compound; space group; case; functional; remark; result
bare Ru(0001); -; reaction acetone → C3H5O* + H* (by C-H scission), 1.01 nm² cell, gas at 10 Pa; transition-state theory on r2SCAN+rVV10; "this method missed its lab check on sticking probabilities; assumes that the H is carried off"; "log10 of the net turnover frequency in s⁻¹ at 150 °C, neglecting competing reactions 4.5; log10 of the net turnover frequency in s⁻¹ at 250 °C, neglecting competing reactions 4.5; log10 of the net turnover frequency in s⁻¹ at 350 °C, neglecting competing reactions 4.4; log10 of the net turnover frequency in s⁻¹ at 450 °C, neglecting competing reactions 4.4"
gaseous Hf(MeCp)H3; -; -; PBE0-D3(BJ); -; "d_min(Hf-C), central atom to ligand 2.455 Å; longest hafnium-carbon distance from centre to ligand 2.472 Å; Hf-H internuclear separation (center-ligand) 1.851 Å; q_IAO of the central Hf 1.22 e; q_Bader(Hf), central atom 2.19 e"
amorphous SiO2 with 4.1 OH per nm²; -; "etch step (*O)Si(OH)3 + H2O(g) → *OH + Si(OH)4(g) (H2O breaking the last Si-O back bond; once the site has reacted with 2 H2O), at the Si that starts bonded to O at 1.62, O at 1.63, O at 1.63 and O at 1.63 Å, whose 1.63 Å bond breaks, 1.45 nm² cell"; r2SCAN+rVV10; "one patch of a glass that a learned potential made; one site of one small amorphous model; the surface is metastable, as it has a lower form"; "slab HOMO energy vs. vacuum before the reaction step -7.85 eV; position of the slab's lowest empty level prior to reaction, with the vacuum level set to zero -1.60 eV; out-of-plane dipole change per cell at the transition state (relative to the surface before reaction, positive outwards) -0.04 e Å"
rhombohedral IGZO; R3m, rhombohedral; B replacing Ga, ordered model, q = +2, B relaxed off-site, without phonon–carrier scattering, n_def = 1×10²⁰ cm⁻³; HSE06 (partly with r2SCAN force constants) + T-matrix and Boltzmann transport; "the same calculation in r2SCAN missed its lab check on dopants that give free carriers; the real, disordered material conducts heat much less well"; "average mass-only phonon-defect scattering rate at 0.5 THz 0.0037 ns⁻¹; average mass-only phonon-defect scattering rate at 1 THz 0.056 ns⁻¹; average mass-only phonon-defect scattering rate at 1.5 THz 0.27 ns⁻¹; average mass-only phonon-defect scattering rate at 2 THz 0.75 ns⁻¹; average mass-only phonon-defect scattering rate at 3 THz 1.1 ns⁻¹; average mass-only phonon-defect scattering rate at 4 THz 3.9 ns⁻¹"
additional N atom in a-W2N; -; averaged over the simulated samples, no tunneling contribution; r2SCAN + harmonic transition-state theory; "not checked against measurements; the glass itself settled at a site, which makes this unsure; the glass itself settled at a saddle, which makes this unsure; leaves out a cell with no converged saddle; exchange with the host's own atoms wasn't searched, and may be easier; for H in metallic glasses such barriers are mostly above the measured ones; a learned potential made the glass; may be off by several orders of magnitude"; "common logarithm of the diffusion coefficient D (m² s⁻¹) at 25 °C -50.5; common logarithm of the diffusion coefficient D (m² s⁻¹) at 100 °C -41.6; common logarithm of the diffusion coefficient D (m² s⁻¹) at 400 °C -26.0"
otherwise H-saturated 4H-SiC(0001); -; reaction H(g) + NH2* → NH* + H2(g) (abstraction by a radical) at a surface Si atom, neighbouring Si site occupied by H, cell area 0.98 nm²; rev-vdW-DF2//r2SCAN+rVV10; not checked against measurements; E_rxn (separated products vs. separated reactants) 0.25 eV
monoclinic hafnium(IV) oxide; -; Ir replacing Hf, spin-polarized, total moment 1 μB at charge state -2 and 0 μB at charge state -3; DD-r2SCAN; "one charge is never the lowest (negative U); such values missed their lab check"; "E(q = -2, Req of q = -3) − E(q = -2, Req of q = -2) 0.96 eV; Huang–Rhys factor in charge state -2, starting from the geometry of charge state -3 33; effective vibrational energy ħΩ of the charge -2 state along the -2/-3 configuration coordinate 22 meV; E(q = -3, Req of q = -2) − E(q = -3, Req of q = -3) 1.10 eV; Huang–Rhys factor in charge state -3, starting from the geometry of charge state -2 34; effective vibrational energy ħΩ of the charge -3 state along the -2/-3 configuration coordinate 27 meV"
90° head-to-tail DW on (011) in o-Hf0.75Zr0.25O2 (Pca2_1); -; a twin that exchanges b and c, by the operation (-a,c,b), cations ordered with one Zr in each 12-atom cell; r2SCAN+rVV10; -; "mean Zr bond length inside a domain 2.158 Å; mean Hf bond length inside a domain 2.143 Å; average hafnium bond length at the domain wall 2.164 Å; average zirconium bond length at the domain wall 2.156 Å; ⟨d(Zr)⟩, saddle point of wall motion 2.204 Å; ⟨d(Hf)⟩, saddle point of wall motion 2.165 Å"
(110) surface of silicon with every outermost atom terminated by a single hydrogen atom; -; etch step (*Si)(*SiH)2SiH + HF(g) → (*Si)(*SiH)SiHF + *SiH2 (HF breaking the Si-Si chain bond), simulation box with 1.25 nm² in-plane area; transition-state theory on RPBE//r2SCAN+rVV10; r2SCAN+rVV10 missed its lab check on barriers; "log10 of the elementary-step rate per free surface site in s⁻¹ from the gas at p = 1 Torr and T = 25 °C -28.5; log10 of the elementary-step rate per free surface site in s⁻¹ from the gas at p = 1 Torr and T = 250 °C -14.8; log10 of the elementary-step rate per free surface site in s⁻¹ from the gas at p = 1 Torr and T = 600 °C -7.4"
SiCl2 on clean Ir(111); -; non-dissociative adsorption, θ = 0.98 nm⁻²; vdW-DF2; at best metastable, as a reacted form is lower in r2SCAN+rVV10; shortest bond from adsorbate Si to surface Ir 2.39 Å
zinc-blende SiGe; F-43m; C on Si's site next to a vacancy of Si, an ordered alloy, charge +1, spin 1/2, about Cs symmetry, nucleus: Si with 4 Ge at 2.39 to 2.44 Å, 5.63 Å from the atom with the most spin; HSE06; sensitive to the k-mesh; "integrated spin magnetization in the atom's Voronoi volume 0.020 electrons; net s-electron spin within the atom's projector augmented-wave sphere 0.002 electrons; p-projected spin magnetization within the atom's PAW sphere 0.008 electrons"
decomposition of surface-bound SiHCl to surface-bound SiH and chlorine adatom on Mo(321); -; -; r2SCAN+rVV10//rev-vdW-DF2; not checked against measurements; reaction energy for separately adsorbed reactants and products -1.32 eV